We ran DFT-r2SCAN on InZrHf2B4 (P3m1, trigonal) and found that its net magnetic moment is 0.00 μB/atom. We ran DFT-r2SCAN on CaSn2(OH)6 (R-3) and found that its net magnetic moment is 0.00 μB/atom. When AlAgP2S6 (P2/c, monoclinic) is calculated with HSE06+D3, the net magnetic moment is 0.00 μB/atom. We ran DFT-r2SCAN on GaP and found that its net magnetic moment is 0.00 μB/atom. When Na2LiMnF5 (Ima2) is calculated with r2SCAN+U, the net magnetic moment is 0.00 μB/atom. When OsReTa2HfB2 (Amm2, orthorhombic) is calculated with DFT-r2SCAN, the net magnetic moment is 0.00 μB/atom. We ran DFT-HSE06 on pyrite-type MgTe2 and found that its net magnetic moment is 0.00 μB/atom. When SnTiZn2N4 (Pmn21, orthorhombic) is calculated with r2SCAN+rVV10, the net magnetic moment is 0.00 μB/atom. When VTi2Ni4Cu7O14 (C2/m, monoclinic) is calculated with r2SCAN+U (remark: the magnetic order is undecided), the net magnetic moment is 0.29 μB/atom. We ran DFT-PBEsol on WCoPt (Imm2) and found that its net magnetic moment is 0.00 μB/atom. We ran rev-vdW-DF2 on PS2 (P-3m1) and found that its net magnetic moment is 0.00 μB/atom. We ran DFT-r2SCAN on PtNiMg2Ca8 (Imm2, orthorhombic) and found that its net magnetic moment is 0.00 μB/atom. We ran DFT-r2SCAN on Ir3Ge (I4/mcm, tetragonal) and found that its net magnetic moment is 0.00 μB/atom. When BeZn4O5 (P21, monoclinic) is calculated with DFT-r2SCAN, the net magnetic moment is 0.00 μB/atom. We ran DFT-HSE06 on TiTaO4 (P-421m) and found that its net magnetic moment is 0.00 μB/atom. We ran DFT-r2SCAN on La2BiOF (I-4m2) and found that its net magnetic moment is 0.00 μB/atom. We ran MS2 on NbAgO3 (Pmc21, orthorhombic) and found that its net magnetic moment is 0.00 μB/atom. We ran DFT-r2SCAN on FePdP6 (C2/m) and found that its net magnetic moment is 0.00 μB/atom. We ran HSEsol on TaAgO3 (R-3c, rhombohedral) and found that its net magnetic moment is 0.00 μB/atom. When Rb4Hf2O2F10 (Immm, orthorhombic) is calculated with r2SCAN+rVV10, the net magnetic moment is 0.00 μB/atom. We ran DFT-HSE06 on Sn7ZrO16 (P2/m, monoclinic) and found that its net magnetic moment is 0.00 μB/atom. When FeMn10Ge9N20 (I-4, tetragonal) is calculated with DFT-r2SCAN, the net magnetic moment is 0.10 μB/atom. When Hg2GeSe4 (I-42m, tetragonal) is calculated with r2SCAN+rVV10, the net magnetic moment is 0.00 μB/atom. We ran DFT-r2SCAN on SrIr2As2 (P4/nmm) and found that its net magnetic moment is 0.00 μB/atom. When RuW2B6 (Cmcm, orthorhombic) is calculated with DFT-r2SCAN, the net magnetic moment is 0.00 μB/atom. When In9Er7O24 (R-3, rhombohedral) is calculated with DFT (LDA) (remark: 4f moments left out), the net magnetic moment is 0.00 μB/atom. When Ti4ON4 (I4/m) is calculated with DFT-r2SCAN, the net magnetic moment is 0.00 μB/atom. When MoTiAg2O6 (R3, rhombohedral) is calculated with r2SCAN+U, the net magnetic moment is 0.00 μB/atom. When Mg3Ca3Li2NaSbAs2Te3 (P31m, trigonal) is calculated with DFT-r2SCAN, the net magnetic moment is 0.00 μB/atom. When Zn4Si10O23F2 (C2, monoclinic) is calculated with DFT-r2SCAN, the net magnetic moment is 0.00 μB/atom. We ran DFT-r2SCAN on Sr3LaTiNb3O12 (R-3m) and found that its net magnetic moment is 0.00 μB/atom. When Mo4NbN3 (C2/m, monoclinic) is calculated with DFT (LDA), the net magnetic moment is 0.00 μB/atom.